DFT results

Q: What does r2SCAN+rVV10 give for the Au(111)–ZrSiO₄(101) interface (remark: this method failed a lab check: a work of adhesion's change between two substrates)?
A: The interface separation energy is 0.89 J/m^2, the metal–substrate work of adhesion W_a (not exceeding 2σ_metal) is 0.89 J/m^2 and the Young contact angle θ_Y is 106 °.

Task: estimate the r2SCAN+rVV10 result for the hexagonal BaAg₅(0001)/tetragonal AlInP₂(100) [zincblende (110)] interface (remark: this method failed a lab check: work of separation).
Answer: work of separation per unit area 1.23 J/m^2

Task: estimate the r2SCAN+rVV10 result for the hexagonal Cr₂AlC(0001)/tetragonal BaO₂(001) interface (remark: this method failed a lab check: work of separation).
Answer: work of separation per unit area 4.63 J/m^2

Q: What does r2SCAN+rVV10 give for the monoclinic Nb₂O₅(100)/orthorhombic GeF₂(100) interface?
A: The work of separation per unit area is 0.44 J/m^2, the shortest distance across the interface is 1.92 Å and the interface dipole (ID) is -0.64 eV.

Q: What does r2SCAN+rVV10 give for F-43m CdS(110) on P-4m2 InGaP2(112) [zincblende (110)], fit 2?
A: The work of separation per unit interface area is 1.50 J/m^2, the minimum film–substrate interatomic distance is 2.36 Å and the interfacial dipole step Δ_dip is 0.09 eV.

Q: What does r2SCAN+rVV10 give for F-43m BeSe(110) on Ama2 Sr2SnS4(100)?
A: The work of separation per unit area is 0.48 J/m^2, the shortest distance across the interface is 2.08 Å and the interface dipole (ID) is 1.58 eV.

Q: What does r2SCAN+rVV10 give for the orthorhombic HfSi(210)/ferroelectric orthorhombic HfO₂(100) interface (remark: this method failed a lab check: work of separation)?
A: The work of separation per unit area is 1.80 J/m^2.

Task: estimate the r2SCAN+rVV10 result for the Co(0001)–Ga-terminated Ti₂GaC(0001) interface (remark: this method failed its lab check).
Answer: interface separation energy 3.65 J/m^2, metal–substrate work of adhesion W_a (not exceeding 2σ_metal) 3.65 J/m^2 and Young contact angle θ_Y 64 °